DFT results

When intermetallic MoW6Al (R-3m, no. 166) is calculated with EAM (force field), the G_VRH is 117.8 GPa, the E_Hill is 306.0 GPa, the elastic stiffness coefficient c11 is 415.4 GPa, the elastic stiffness coefficient c12 is 174.9 GPa, the elastic stiffness coefficient c13 is 170.5 GPa and the elastic stiffness coefficient c33 is 415.2 GPa.

When Sc2S3 (Fddd) is calculated with DFT-r2SCAN, the calculated smallest valence-to-conduction band gap at the same k-point is 1.410 eV. When it is measured, the band gap is 2.8 eV.

When guanajuatite (bismuth triselenide) (+2.25% shear strain between [010] and [001]) is calculated with DFT-PBEsol, the E_strain is 1.150 meV/atom and the shear component of the stress tensor is 0.599 GPa.

When strontium lead telluride (SrPbTe2) (P4/mmm, no. 123) is calculated with DFT-HSE06, the calculated energy gap is 1.52 eV.